DFT results

BeZn3Te4 (P3m1), substitutional Al impurity at the Be site, 1 in 4 by r2SCAN meta-GGA (remark: doubtful: the moment doesn't fit the electron count, so bands are partly filled on this k-mesh) → net spin moment of the cell 0.667 μB, largest spin moment on one atom 0.106 μB
TlCdZrF7 (Cmcm), neutral vacancy on the Tl sublattice, 40-atom cell by r2SCAN meta-GGA → net spin moment of the cell 1 μB, largest spin moment on one atom 0.406 μB
cubic SrTiO3 (Pm-3m), substitutional Rh impurity at the Sr site, 1 in 8 by DFT (PBEsol) (remark: doubtful: the cell's symmetry or starting geometry may have kept it from a lower structure) → net spin moment of the cell 3 μB, largest spin moment on one atom 2.294 μB
MgO2 (Pa-3), Au substituting for Mg, 1 in 16 by DFT (PBEsol) → net spin moment of the cell 1 μB, largest spin moment on one atom 0.449 μB
L21 Co2MnGa by r²SCAN-L → net spin moment of the cell 33.02 μB, largest spin moment on one atom 2.750 μB; vs observed: ordered moment = 3 μB (L21, for Mn)
Cs5HBr4 (Fmmm), substitutional S impurity at the Br site (site 2 of 2), 1 in 12 by vdW-DF (remark: doubtful: the moment doesn't fit the electron count, so bands are partly filled on this k-mesh) → net spin moment of the cell 0.770 μB, largest spin moment on one atom 0.635 μB
chalcopyrite ZnGeP2, substitutional Ir impurity at the Zn site, 1 in 8 by DD-RSH-CAM (remark: doubtful) → net spin moment of the cell 0.992 μB
Cs2SiH6 (Fm-3m), neutral native H interstitial, 36-atom cell by r2SCAN meta-GGA → net spin moment of the cell 1 μB, largest spin moment on one atom 0.044 μB
beta-Si3N4, substitutional Sb impurity at the Si site, 1 in 12 by DFT-LDA (remark: doubtful) → net spin moment of the cell 0.500 μB, largest spin moment on one atom 0.142 μB
layered LiNbO2, substitutional B impurity at the O site, 1 in 16 by TASK → net spin moment of the cell 0.920 μB, largest spin moment on one atom 0.256 μB
AuGaSe2 (P42/m), neutral Au on the Se site, 32-atom cell by PBEsol+D3(BJ) (remark: doubtful: the moment doesn't fit the electron count, so bands are partly filled on this k-mesh) → net spin moment of the cell 0.750 μB, largest spin moment on one atom 0.062 μB
2H-MoS2 (P63/mmc), La substituting for Mo, 1 in 8 by RS-DDH (remark: doubtful) → net spin moment of the cell 1.5 μB, largest spin moment on one atom 0.346 μB
Rb2YScSe4 (P2/m), substitutional Hf impurity at the Sc site, 1 in 4 by DFT-LDA (remark: doubtful) → net spin moment of the cell 0.000 μB, largest spin moment on one atom 0.000 μB
MgZn5SSe5 (Cm), neutral vacancy on the Zn sublattice (site 1 of 5), 36-atom cell by HSE06 hybrid DFT (remark: doubtful) → net spin moment of the cell 2 μB
epsilon-In2S3, substitutional Ru impurity at the In site, 1 in 12 by MGGAC → net spin moment of the cell 1 μB, largest spin moment on one atom 0.795 μB
Rb2TeN2 (C2/c), neutral vacancy on the Te sublattice, 30-atom cell by DFT (PBEsol) (remark: doubtful: the cell isn't fully relaxed) → net spin moment of the cell 0.030 μB, largest spin moment on one atom 0.040 μB
VO2 (Imma) by DFT (PBEsol) → net spin moment of the cell 7.908 μB, largest spin moment on one atom 0.862 μB
Ti3CrN4 (R-3m), neutral Ti on the Cr site, 32-atom cell by HSEsol → net spin moment of the cell 5.679 μB, largest spin moment on one atom 2.350 μB
Mn2Cr3FeO8 (R-3m), neutral Mn vacancy, 28-atom cell by MS0 (remark: doubtful: the moment doesn't fit the electron count, so bands are partly filled on this k-mesh) → net spin moment of the cell 9.59 μB, largest spin moment on one atom 4.331 μB
CsCrTe2 (R-3m), neutral Te on the Cr site, 28-atom cell by DFT (PBEsol) → net spin moment of the cell 19 μB, largest spin moment on one atom 3.154 μB
AlBr4 (P-1), neutral H interstitial, 30-atom cell by r²SCAN+rVV10 → net spin moment of the cell 1 μB, largest spin moment on one atom 0.805 μB
Cd3Zn5S5Se3 (Pm), substitutional Bi impurity at the Zn site (site 3 of 5), 1 in 10 by r2SCAN meta-GGA → net spin moment of the cell 1 μB, largest spin moment on one atom 0.310 μB
TlCuHfSe3 (Cmcm), substitutional Cd impurity at the Tl site, 25% Cd by WC (remark: doubtful) → net spin moment of the cell 0.344 μB, largest spin moment on one atom 0.045 μB
ordered Cd0.4Zn0.6O (Imm2), substitutional Ag impurity at the Cd site, 1 in 6 by AK13 → net spin moment of the cell 1 μB, largest spin moment on one atom 0.284 μB
TiSn3SSe7 (P3m1), substitutional Sc impurity at the Ti site, 1 in 4 by BEEF-vdW (remark: doubtful: the moment doesn't fit the electron count, so bands are partly filled on this k-mesh) → net spin moment of the cell 0.556 μB, largest spin moment on one atom 0.052 μB
Y2S2Se (Immm), substitutional P impurity at the S site, 1 in 14 by HSE06+SOC → net spin moment of the cell 0.994 μB, largest spin moment on one atom 0.312 μB, largest orbital moment on one atom, in size 0.001 μB
Rb2SrCaAs2 (P-4m2), neutral vacancy on the Sr sublattice, 24-atom cell by MVS → net spin moment of the cell 2 μB, largest spin moment on one atom 0.196 μB
inverse spinel NiAl2O4 (Imma), neutral vacancy on the Al sublattice (4-fold site), 28-atom cell by DFT (PBEsol) → net spin moment of the cell 4.999 μB, largest spin moment on one atom 0.990 μB
ZrVO4 (P2/c), neutral vacancy on the O sublattice (3-fold site), 24-atom cell by r2SCAN meta-GGA → net spin moment of the cell 6 μB, largest spin moment on one atom 1.560 μB
Ba3NiN2O (P4/mmm), neutral native Ba interstitial, 28-atom cell by r²SCAN+rVV10 → net spin moment of the cell 6 μB, largest spin moment on one atom 1.028 μB
LiNbO3-type ZnTiO3 (R3c), Mn substituting for Zn, 25% Mn by r²SCAN+rVV10 → net spin moment of the cell 5 μB, largest spin moment on one atom 4.431 μB
LiTl2FeF6 (Fm-3m), neutral He interstitial, 30-atom cell by r²SCAN+rVV10 → net spin moment of the cell 15 μB, largest spin moment on one atom 4.161 μB